First-principles data

According to HSE, a Mg substitutional on Li in LiTbCu2P2 (space group C2/m) (sublattice concentration 1/4) has a near-Fermi-level density of states (DOS, window half-width ≈ 0.4 eV) of 0.123 states/eV per atom, a spin polarization around the Fermi energy of 23.63 %, a net spin magnetic moment per cell of 24.34 Bohr magnetons and a largest on-site spin moment of 6.046 Bohr magnetons.

According to GGA-PBEsol, NbCoAl (space group Pnma) has a near-Fermi-level density of states (DOS, window half-width ≈ 0.4 eV) of 0.758 states/eV per atom, a Hill-averaged shear modulus G_H of 37.36 GPa, a Hill Young's modulus E_H of 104.6 GPa, a Voigt-Reuss-Hill Poisson ratio ν_VRH of 0.401, a polycrystalline P-wave velocity of 5.672 km/s and a transverse sound velocity v_t of the polycrystalline aggregate of 2.311 km/s.

According to HSE, a Ge substitutional on As (site 1 of 2) in Sc6P2As3Sb (space group P-1) (sublattice concentration 1/9) has a near-Fermi-level density of states (DOS, window half-width ≈ 0.4 eV) of 0.121 states/eV per atom.

At the HSE level, a vanadium substitutional on Ta in TaNb2Mo3 (space group Cmm2) (sublattice concentration 1/4) shows a near-Fermi-level density of states (DOS, window half-width ≈ 0.4 eV) of 0.631 states/eV per atom.